DFT results

Calculations on a wurtzite-type Al0.86Sc0.14N(0001) capacitor with N-terminated VN(111) electrodes at zero bias (t_FE = 8 cation layers, ordered alloy (minority-cation zigzag chains), B1-VN strained to match the FE, single domain, abrupt electrode/FE interfaces) with r2SCAN+rVV10 (remark: the same calculation in HSE06 missed its lab check; an electrode reconstructed) yield an n-type Schottky barrier with polarisation pointing away from the interface of 2.75 eV, an electron injection barrier at the electrode to which the polarization points of 2.93 eV, a hole Schottky barrier height with polarization pointing away from the interface of 1.15 eV and a p-type SBH (polarization into the interface) of 0.98 eV.
With PBEsol with a finer k-mesh on r2SCAN+rVV10 geometries, we obtain for a wurtzite-structured ZnO(0001) thin film with zirconium (0001) top and bottom electrodes shorted together (film of 8 cation planes, hcp Zr strained in-plane to the film, one polarization domain) (remark: the same calculation in HSE06 missed its lab check; an interface reacted; sensitive to the k-mesh; a band edge is near the Fermi level in r2SCAN+rVV10, so carriers may spill into the film) an n-type Schottky barrier with polarisation pointing away from the interface of -0.50 eV, an electron injection barrier at the electrode to which the polarization points of -0.45 eV, a hole Schottky barrier height with polarization pointing away from the interface of 1.21 eV and a p-type SBH (polarization into the interface) of 1.16 eV.
With r2SCAN+rVV10, we obtain for the short-circuited Ru(0001)/Pca2_1-HfO2(111)/Ru(0001) heterostructure (6 cation planes thick, hcp Ru strained to fit the film, abrupt single-domain model, polarization counted from cubic fluorite, with 1/2 O added for each outermost cation at its top interface, polarized toward the top interface) (remark: the same calculation in HSE06 missed its lab check) an n-type Schottky barrier with polarisation pointing away from the interface of 2.22 eV, an electron injection barrier at the electrode to which the polarization points of 2.79 eV, a hole Schottky barrier height with polarization pointing away from the interface of 2.78 eV and a p-type SBH (polarization into the interface) of 2.22 eV.
Calculations on the short-circuited TiN(111)/Pca2_1-Hf0.5Zr0.5O2(001)/TiN(111) heterostructure with each electrode terminated by its Ti plane (t = 8 cation planes, cation-ordered alloy, rock-salt TiN strained to lattice-match the film, sharp single-domain model, P measured from the cubic fluorite phase, Ru substituted for the electrode metal in its first plane at the top interface, P directed toward the top interface) with RPBE on r2SCAN+rVV10 geometries (remark: the same calculation in HSE06 missed its lab check) yield an n-type Schottky barrier with polarisation pointing away from the interface of 1.00 eV, an electron injection barrier at the electrode to which the polarization points of 2.47 eV, a hole Schottky barrier height with polarization pointing away from the interface of 3.21 eV and a p-type SBH (polarization into the interface) of 1.75 eV.
Calculations on a shorted capacitor of wurtzite Al0.67Sc0.33N (0001) between Mo(110) electrodes (8 cation planes thick, ordered alloy with zigzag chains of the rarer cation, bcc Mo strained to fit the film, single domain, with Y in place of all the outermost cations at its top interface, polarized toward the top interface) with PBEsol on r2SCAN+rVV10 geometries (remark: the same calculation in HSE06 missed its lab check; an interface reacted) yield an n-type Schottky barrier with polarisation pointing away from the interface of 0.80 eV, an electron injection barrier at the electrode to which the polarization points of 1.40 eV, a hole Schottky barrier height with polarization pointing away from the interface of 2.08 eV and a p-type SBH (polarization into the interface) of 1.49 eV.
With HSE06 band edges on the r2SCAN+rVV10 line-up, we obtain for the short-circuited W(110)/Pca2_1-Hf0.5Zr0.5O2(001)/W(110) heterostructure (film of 8 cation layers, cation-ordered alloy, lattice-matched bcc W, sharp interfaces and one domain, cubic fluorite as the P = 0 reference, first metal plane of the top electrode made of Ta, P up, toward the top interface) (remark: this method missed its lab check) an n-type Schottky barrier with polarisation pointing away from the interface of 1.92 eV, an electron injection barrier at the electrode to which the polarization points of 1.83 eV, a hole Schottky barrier height with polarization pointing away from the interface of 3.84 eV and a p-type SBH (polarization into the interface) of 3.93 eV.
Calculations on a wurtzite Al0.67Sc0.33N(0001) film sandwiched between two Pt(111) electrodes under short-circuit boundary conditions (8 cation planes, ordered alloy with zigzag minority-cation chains, fcc Pt in-plane strained to the film, abrupt interfaces and one domain, metal atoms of the top electrode's first plane replaced by Mo, polarization pointing out of the film at the top interface) with RPBE on r2SCAN+rVV10 geometries (remark: the same calculation in HSE06 missed its lab check; an electrode reconstructed) yield an n-type Schottky barrier with polarisation pointing away from the interface of 1.60 eV, an electron injection barrier at the electrode to which the polarization points of 1.32 eV, a hole Schottky barrier height with polarization pointing away from the interface of 1.30 eV and a p-type SBH (polarization into the interface) of 1.57 eV.
Calculations on a wurtzite-structured AlN(0001) thin film with ruthenium (0001) top and bottom electrodes shorted together (8 cation planes thick, hcp Ru strained to fit the film, abrupt single-domain model, with 1/3 N removed for each outermost cation at its top interface, polarized away from the top interface) with PBEsol on r2SCAN+rVV10 geometries (remark: the same calculation in HSE06 missed its lab check) yield an n-type Schottky barrier with polarisation pointing away from the interface of 1.91 eV, an electron injection barrier at the electrode to which the polarization points of 2.69 eV, a hole Schottky barrier height with polarization pointing away from the interface of 2.32 eV and a p-type SBH (polarization into the interface) of 1.55 eV.
With RPBE on r2SCAN+rVV10 geometries, we obtain for the short-circuited TiN(111)/Pca2_1-ZrO2(001)/TiN(111) heterostructure with each electrode terminated by its Ti plane (8 cation planes thick, rock-salt TiN strained to fit the film, abrupt single-domain model, polarization counted from cubic fluorite, with 1/2 O removed and 1/2 F added for each outermost cation at its top interface, polarized away from the top interface) (remark: the same calculation in HSE06 missed its lab check; a band edge is near the Fermi level in r2SCAN+rVV10, so carriers may spill into the film; electrons in the film probably pin an interface's barrier) an n-type Schottky barrier with polarisation pointing away from the interface of 0.66 eV, an electron injection barrier at the electrode to which the polarization points of 0.21 eV, a hole Schottky barrier height with polarization pointing away from the interface of 3.31 eV and a p-type SBH (polarization into the interface) of 3.76 eV.
Calculations on a shorted capacitor of polar (Pca21) Hf0.5Zr0.5O2 (001) on Ti-ended TiN(111) and under Ta(110) (8 cation planes thick, ordered alloy, rock-salt TiN and bcc Ta strained to fit the film, abrupt single-domain model, polarization counted from cubic fluorite, polarized away from the top interface) with PBEsol with a finer k-mesh on r2SCAN+rVV10 geometries (remark: the same calculation in HSE06 missed its lab check; the film became distorted at an interface) yield an n-type Schottky barrier with polarisation pointing away from the interface of 0.90 eV, an electron injection barrier at the electrode to which the polarization points of 0.31 eV, a hole Schottky barrier height with polarization pointing away from the interface of 3.11 eV and a p-type SBH (polarization into the interface) of 3.69 eV.
Calculations on (0001)-oriented wurtzite-type Al0.75Y0.25N between B-terminated ZrB2(0001) electrodes at zero bias (ZrB2 of AlB2 structure type constrained to the film's in-plane cell, ordered alloy 8 cationic layers thick with minority cations along zigzag chains, one domain, sharp interfaces) with r2SCAN+rVV10 (remark: the same calculation in HSE06 missed its lab check; the electrode is strained by up to 5.6%) yield an n-type Schottky barrier with polarisation pointing away from the interface of 1.01 eV, an electron injection barrier at the electrode to which the polarization points of 2.06 eV, a hole Schottky barrier height with polarization pointing away from the interface of 2.27 eV and a p-type SBH (polarization into the interface) of 1.22 eV.
Calculations on a shorted capacitor of polar (Pca21) ZrO2 (001) between LaO-ended LaNiO3(001) electrodes (8 cation planes thick, cubic perovskite LaNiO3 strained to fit the film, abrupt single-domain model, polarization counted from cubic fluorite) with r2SCAN+rVV10 (remark: the same calculation in HSE06 missed its lab check; the electrode is strained by up to 5.7%; an electrode reconstructed) yield an n-type Schottky barrier with polarisation pointing away from the interface of 2.71 eV, an electron injection barrier at the electrode to which the polarization points of 2.34 eV, a hole Schottky barrier height with polarization pointing away from the interface of 1.66 eV and a p-type SBH (polarization into the interface) of 2.03 eV.
Calculations on the short-circuited ZrN(111)/Pca2_1-Hf0.5Zr0.5O2(001)/ZrN(111) heterostructure with each electrode terminated by its N plane (thickness: 8 cation planes, alloy: ordered, electrodes: ZrN (B1) strained to the film, model: abrupt single-domain, P reference: cubic fluorite) with HSE06 band edges on the r2SCAN+rVV10 line-up (remark: this method missed its lab check; the electrode is strained by up to 6.7%; an electrode reconstructed) yield an n-type Schottky barrier with polarisation pointing away from the interface of 1.10 eV, an electron injection barrier at the electrode to which the polarization points of 1.59 eV, a hole Schottky barrier height with polarization pointing away from the interface of 4.70 eV and a p-type SBH (polarization into the interface) of 4.21 eV.
With PBEsol on r2SCAN+rVV10 geometries, we obtain for ferroelectric orthorhombic (Pca2_1) Hf0.5Zr0.5O2(111) sandwiched between short-circuited Ir(111) electrodes (6 cation planes thick, ordered alloy, fcc Ir strained to fit the film, abrupt single-domain model, polarization counted from cubic fluorite, with 1/2 O removed and 1/2 F added for each outermost cation at its top interface, polarized away from the top interface) (remark: the same calculation in HSE06 missed its lab check) an n-type Schottky barrier with polarisation pointing away from the interface of 1.55 eV, an electron injection barrier at the electrode to which the polarization points of 1.94 eV, a hole Schottky barrier height with polarization pointing away from the interface of 2.46 eV and a p-type SBH (polarization into the interface) of 2.06 eV.
Calculations on a shorted capacitor of wurtzite Ga0.67Sc0.33N (0001) between N-ended ZrN(111) electrodes (8 cation planes thick, ordered alloy with zigzag chains of the rarer cation, rock-salt ZrN strained to fit the film, abrupt single-domain model) with LDA on r2SCAN+rVV10 geometries (remark: the same calculation in HSE06 missed its lab check; an electrode reconstructed) yield an n-type Schottky barrier with polarisation pointing away from the interface of 2.71 eV, an electron injection barrier at the electrode to which the polarization points of 1.30 eV, a hole Schottky barrier height with polarization pointing away from the interface of 0.30 eV and a p-type SBH (polarization into the interface) of 1.71 eV.
With LDA on r2SCAN+rVV10 geometries, we obtain for the short-circuited Ru(0001)/Pca2_1-Hf0.5Zr0.5O2(111)/Ru(0001) heterostructure (6 cation planes thick, ordered alloy, hcp Ru strained to fit the film, abrupt single-domain model, polarization relative to cubic fluorite, Ta replacing the metal in the top electrode's first plane, P pointing toward the top interface) (remark: the same calculation in HSE06 missed its lab check; the film became distorted at an interface) an n-type Schottky barrier with polarisation pointing away from the interface of 1.44 eV, an electron injection barrier at the electrode to which the polarization points of 0.97 eV, a hole Schottky barrier height with polarization pointing away from the interface of 2.52 eV and a p-type SBH (polarization into the interface) of 3.00 eV.
With PBEsol on r2SCAN+rVV10 geometries, we obtain for a tetragonal P4mm PbTiO3(001) ferroelectric capacitor with Pt(001) electrodes under short-circuit boundary conditions (17 cation layers with PbO termination, fcc Pt coherently strained to the film in-plane, ideal abrupt interfaces, single domain, full Ba substitution of the outermost cation plane at the top interface, polarization directed away from the bottom interface) (remark: the same calculation in HSE06 missed its lab check; carriers spilled into the film in r2SCAN+rVV10, so barriers and fields reflect a pinned band edge, not the interface) an n-type Schottky barrier with polarisation pointing away from the interface of 0.98 eV, an electron injection barrier at the electrode to which the polarization points of -0.14 eV, a hole Schottky barrier height with polarization pointing away from the interface of 0.67 eV and a p-type SBH (polarization into the interface) of 1.78 eV.
Calculations on the short-circuited W(110)/Pca2_1-HfO2(001)/W(110) heterostructure (8 cation planes thick, bcc W strained to fit the film, abrupt single-domain model, polarization counted from cubic fluorite, with 1 O removed for each outermost cation at its top interface, polarized away from the top interface) with r2SCAN+rVV10 (remark: the same calculation in HSE06 missed its lab check) yield an n-type Schottky barrier with polarisation pointing away from the interface of 1.72 eV, an electron injection barrier at the electrode to which the polarization points of 2.38 eV, a hole Schottky barrier height with polarization pointing away from the interface of 3.28 eV and a p-type SBH (polarization into the interface) of 2.63 eV.
With PBEsol in Quantum ESPRESSO on r2SCAN+rVV10 geometries, we obtain for the LaNiO3(001)/Pca2_1-Hf0.5Zr0.5O2(001)/LaNiO3(001) heterostructure in short circuit with LaO electrode termination at both interfaces (8 cation planes thick, ordered alloy, cubic perovskite LaNiO3 strained to fit the film, abrupt single-domain model, polarization counted from cubic fluorite) (remark: the same calculation in HSE06 missed its lab check; the electrode is strained by up to 6.2%; an electrode reconstructed) an n-type Schottky barrier with polarisation pointing away from the interface of 2.70 eV, an electron injection barrier at the electrode to which the polarization points of 2.35 eV, a hole Schottky barrier height with polarization pointing away from the interface of 1.32 eV and a p-type SBH (polarization into the interface) of 1.67 eV.
With PBEsol in Quantum ESPRESSO on r2SCAN+rVV10 geometries, we obtain for a tetragonal P4mm BaTiO3(001) ferroelectric capacitor with Pt(001) electrodes under short-circuit boundary conditions (17 cation monolayers, TiO2 terminal planes, fcc Pt metal strained in-plane to the ferroelectric, atomically sharp single-domain model) (remark: the same calculation in HSE06 missed its lab check; carriers spilled into the film in r2SCAN+rVV10, so barriers and fields reflect a pinned band edge, not the interface) an n-type Schottky barrier with polarisation pointing away from the interface of 0.23 eV, an electron injection barrier at the electrode to which the polarization points of -0.29 eV, a hole Schottky barrier height with polarization pointing away from the interface of 1.58 eV and a p-type SBH (polarization into the interface) of 2.10 eV.
With HSE06 band edges on the r2SCAN+rVV10 line-up, we obtain for a wurtzite-type Ga0.67Sc0.33N(0001) capacitor with C-terminated TaC(111) electrodes at zero bias (t_FE = 8 cation layers, ordered alloy (minority-cation zigzag chains), B1-TaC strained to match the FE, single domain, abrupt electrode/FE interfaces) (remark: this method missed its lab check) an n-type Schottky barrier with polarisation pointing away from the interface of 2.22 eV, an electron injection barrier at the electrode to which the polarization points of 2.55 eV, a hole Schottky barrier height with polarization pointing away from the interface of 2.12 eV and a p-type SBH (polarization into the interface) of 1.79 eV.
With PBEsol with a finer k-mesh on r2SCAN+rVV10 geometries, we obtain for the short-circuited TaN(111)/Pca2_1-Hf0.5Zr0.5O2(001)/TaN(111) heterostructure with each electrode terminated by its Ta plane (8 cation layers thick, ordered alloy, rock-salt TaN strained to match the film, abrupt interfaces, single domain, polarization referenced to cubic fluorite, 1/2 extra F per outermost cation at the top interface, polarization pointing away from that interface) (remark: the same calculation in HSE06 missed its lab check; an electrode reconstructed) an n-type Schottky barrier with polarisation pointing away from the interface of 1.13 eV, an electron injection barrier at the electrode to which the polarization points of 1.54 eV, a hole Schottky barrier height with polarization pointing away from the interface of 2.92 eV and a p-type SBH (polarization into the interface) of 2.51 eV.
With PBEsol with a finer k-mesh on r2SCAN+rVV10 geometries, we obtain for a wurtzite-type ZnO(0001) capacitor with C-terminated TiC(111) electrodes at zero bias (8 cation monolayers, single-domain state, abrupt contacts to rs-TiC strained onto the film) (remark: the same calculation in HSE06 missed its lab check; the electrode is strained by up to 5.7%; an electrode reconstructed; sensitive to the k-mesh; a band edge is near the Fermi level in r2SCAN+rVV10, so carriers may spill into the film) an n-type Schottky barrier with polarisation pointing away from the interface of -1.37 eV, an electron injection barrier at the electrode to which the polarization points of -0.33 eV, a hole Schottky barrier height with polarization pointing away from the interface of 2.08 eV and a p-type SBH (polarization into the interface) of 1.04 eV.
With RPBE on r2SCAN+rVV10 geometries, we obtain for the short-circuited W(110)/Pca2_1-ZrO2(001)/W(110) heterostructure (8 cation planes thick, bcc W strained to fit the film, abrupt single-domain model, polarization counted from cubic fluorite, with 1 O removed for each outermost cation at its top interface, polarized away from the top interface) (remark: the same calculation in HSE06 missed its lab check) an n-type Schottky barrier with polarisation pointing away from the interface of 1.11 eV, an electron injection barrier at the electrode to which the polarization points of 1.70 eV, a hole Schottky barrier height with polarization pointing away from the interface of 2.84 eV and a p-type SBH (polarization into the interface) of 2.25 eV.